First-principles data

We ran rev-vdW-DF2 with HSE06 band edges on an Ag interstitial (Agᵢ) in zircon-type hafnium orthosilicate (with the pure elements as reservoirs) (remark: a lower state may be missing; not checked against measurements) and found that its E_form (EF at midgap) is 5.53 eV and its lowest-formation-energy charge state at midgap is 1 e.
When AlN with dual cation substitution by Ca (8.33%) and Ti (8.33%) in the layered-hexagonal (h-BN-type) phase, layers held planar (clamped to the wurtzite phase's (0001) plane at +3% biaxial strain, one quasi-random Al40Ca4Ti4N48 cell) is calculated with r2SCAN (remark: not checked against measurements), the ΔE relative to the wurtzite film is 182.4 meV per formula unit.
We ran r2SCAN on a Ti-on-Si substitution next to an O interstitial (Ti_Si–Oᵢ) in 4H-silicon carbide (4H polytype, charge -2, on the Si site with 4 C at 1.88 to 1.89 Å) and found that its q_Bader(C) for one atom 3.6 Å from the defect center is -2.73 e, its q_Bader(Si) for one atom 3.9 Å from the defect center is 2.73 e and its q_Bader(C) for one atom 4.1 Å from the defect center is -2.72 e.
We ran HSE06//r2SCAN+rVV10 on hydroxylated bixbyite Y₂O₃(111), with 3.1 bridging OH per nm², after replacing 0.5 OH per nm² by Br (1.94 nm² cell) and found that its energy of the highest occupied electronic state in the slab's upper half, with the vacuum level at zero is -6.18 eV and its E_CBM − E_vac for the slab's top half is -1.26 eV.
We ran TASK on r2SCAN+rVV10 geometries on a wurtzite Al₀.₆₇Sc₀.₃₃N(0001) capacitor with short-circuited Pt(111) electrodes (8 cation planes thick, ordered alloy with zigzag chains of the rarer cation, fcc Pt strained to fit the film, abrupt single-domain model, with Ti in place of the metal of the electrode's first plane at its top interface, polarized toward the top interface) (remark: not checked against measurements; an electrode reconstructed) and found that its shift in the top-interface electron SBH from the unmodified interface's is -1.51 eV.
We ran r2SCAN molecular dynamics on one impact of a neutral 25 eV Ar atom on (1̄11)-oriented hydroxylated monoclinic HfO₂ with 2.3 terminal OH per nm² and 2.3 bridging OH per nm² (incident along the normal, on a line that passes 0.89 Å from O 1.8 Å below the top and 1.97 Å from O 1.3 Å below the top, slab at 0 K, depths below the host's highest atom, negative above it) (remark: one trajectory, not a mean) and found that its projectile depth after 37.8 fs is 1.05 Å, its projectile depth after 52.5 fs is 1.16 Å, its projectile depth after 94.5 fs is 0.29 Å, its projectile depth after 111 fs is -0.25 Å, its projectile depth after 127.5 fs is -0.83 Å and its projectile depth after 160.5 fs is -2.05 Å.
We ran rev-vdW-DF2 on HCl* on Al-terminated D0₂₃ (tI16) ZrAl₃(110) (remark: this method missed its lab check on binding energies) and found that its harmonic Gibbs free energy of adsorption at 10 Pa and 200 °C is 0.67 eV, its harmonic Gibbs free energy of adsorption at 10 Pa and 300 °C is 0.85 eV and its harmonic Gibbs free energy of adsorption at 10 Pa and 400 °C is 1.04 eV.
We ran RPBE ΔSCF on r2SCAN+rVV10 geometries on a Cl atom (bonded to 3 Ti of the surface) of the adsorbed product of the step WCl5 → WCl4* + Cl* on Ti(0001) (clean surface) (coverage 0.84 per nm²) (remark: its lab check passed, but had no case like this; the product may have lower forms) and found that its Cl 2p3/2 core-level binding energy (CLBE, Fermi-level reference, aligned to one measured peak) is 199.66 eV.